{"formula": "Sn3Ti2", "sg": "Fmmm", "xc": "r2SCAN", "volume [Å³ per atom]": 21.4}
{"formula": "Cu3CsTe3", "sg": "Cmcm", "xc": "r2SCAN", "volume [Å³ per atom]": 30.2}